DFT results

Task: estimate the r2SCAN result for Sc2InC (space group P63/mmc).
Answer: shear modulus 61 GPa and Young's modulus 150 GPa

Task: estimate the r²SCAN+rVV10 result for Ga2PdY (space group Cmcm).
Answer: bulk modulus 111 GPa

Task: estimate the HSE06 result for Cd2OTe (space group I-42d).
Answer: calculated band gap 0.5 eV

Q: What does r2SCAN give for the (111) facet of InNi6Si (space group P4/mmm)?
A: The work function is 4.5 eV.

Task: estimate the r²SCAN+rVV10 result for MgRhTi (space group P4/nmm).
Answer: density 6.03 g/cm³, energy above competing phases 3 meV/atom, cohesive energy 4.77 eV/atom and states at Fermi level 0.50 per eV per atom

Task: estimate the HSE06 result for MoN4Sc3 (space group P2/c).
Answer: calculated least direct gap 1.45 eV, calculated band gap with spin-orbit coupling 1.26 eV, density 5.49 g/cm³ and energy above competing phases -11 meV/atom

Q: What does r2SCAN give for the (010) facet of Ag3Ca2La (space group Cmmm) (remark: on (010), N next to Ca, H to Ag, Ca and La)?
A: The energy of NH3's fragments side by side in r2SCAN is -1.58 eV.

Task: estimate the r²SCAN+rVV10 result for G-phase Al16Co7Hf6.
Answer: formation energy -0.5 eV per atom